DFT results

With MS2, we obtain for hexagonal W2N (ditungsten nitride) (P6_3/mmc, no. 194) ((0001) in-plane biaxial strain of +1.6%, no out-of-plane cell relaxation) a density of states within about 0.2 eV of the Fermi level of 0.654 states/eV per atom.
With PBEsol, we obtain for cubic MnRuNiAl (F-43m, no. 216) (under uniaxial strain of +1.5% in the [001] direction) a density of states within about 0.2 eV of the Fermi level of 0.676 states/eV per atom, a mean Fermi velocity of 1.580 10⁵ m/s, a spin polarisation near the Fermi level of 69.93 %, a largest spin moment on one atom of 3.112 μB, an energy relative to the unstrained cell of 1.421 meV/atom and a uniaxial stress, positive in tension of 2.339 GPa.
With LDA (VWN)+SOC, we obtain for hexagonal LiBeAs (P-6m2, no. 187) a density of states within about 0.2 eV of the Fermi level of 0.197 states/eV per atom and a mean Fermi velocity of 11.41 10⁵ m/s.
Calculations on tetragonal La3AuGa2 (P4/mmm, no. 123) (-0.75% isotropic strain within the (001) plane) with r2SCAN yield a density of states within about 0.2 eV of the Fermi level of 0.816 states/eV per atom, an energy relative to the unstrained cell of 0.303 meV/atom and a mean in-plane stress, positive in tension of -0.376 GPa.
Calculations on tetragonal ZrIr2Ni (P4/mmm, no. 123) with HSE12s yield a density of states within about 0.2 eV of the Fermi level of 0.515 states/eV per atom, a mean Fermi velocity of 4.971 10⁵ m/s, a shear modulus (Hill average) of 137.9 GPa, a Young's modulus (Hill average) of 351.8 GPa, an elastic constant C11 of 400.4 GPa and an elastic constant C12 of 181.7 GPa.
With PBEsol, we obtain for CsCl-type LiPd (Pm-3m) (+2% biaxial strain in the (111) plane) a density of states within about 0.2 eV of the Fermi level of 0.354 states/eV per atom, a mean Fermi velocity of 7.533 10⁵ m/s, an energy relative to the unstrained cell of 4.916 meV/atom and a mean in-plane stress, positive in tension of 3.138 GPa.
With rVV10, we obtain for TiPt2Se4Te2 (P-3m1) (+2% uniaxial strain along [11-20], other dimensions held) a density of states within about 0.2 eV of the Fermi level of 0.405 states/eV per atom, a spin polarisation near the Fermi level of 54.31 %, a largest spin moment on one atom of 0.314 μB, an energy relative to the unstrained cell of 3.518 meV/atom and a uniaxial stress, positive in tension of 2.325 GPa.
With r2SCAN+D3(BJ), we obtain for hexagonal MoTaSe4 (P-6m2, no. 187) a density of states within about 0.2 eV of the Fermi level of 0.411 states/eV per atom.
With vdW-DF3-opt2, we obtain for monoclinic Y2Co2RhSi (C2/m, no. 12) a density of states within about 0.2 eV of the Fermi level of 0.798 states/eV per atom.
With r2SCAN+rVV10, we obtain for TiTaZrAl5 (P4/mmm) a density of states within about 0.2 eV of the Fermi level of 0.379 states/eV per atom.
Calculations on cubic Zr3InC (Pm-3m, no. 221) with HSE06 yield a density of states within about 0.2 eV of the Fermi level of 0.379 states/eV per atom, a shear modulus (Hill average) of 85.44 GPa, a Young's modulus (Hill average) of 214.1 GPa, an elastic constant C11 of 286.1 GPa, an elastic constant C12 of 73.61 GPa and an elastic constant C44 of 73.83 GPa.
With r2SCAN, we obtain for tetragonal ZrMoN (P4/nmm, no. 129) (under uniaxial strain of -0.5% in the [110] direction) a density of states within about 0.2 eV of the Fermi level of 0.398 states/eV per atom, a Drude plasma energy (mean over directions) of 4.972 eV, a resistivity times mean free path, ρλ (mean over directions) of 12.59 10⁻¹⁶ Ω m², an energy relative to the unstrained cell of 0.438 meV/atom and a uniaxial stress, positive in tension of -2.095 GPa.